Pnma Ca2Ge(011) on Cmcm Ta3N5(001) was studied in r²SCAN+rVV10, where its work of separation per unit area equals 2.14 J/m^2, its shortest film–substrate distance equals 2.30 angstrom and its dipole-induced potential shift at the interface equals -0.50 eV.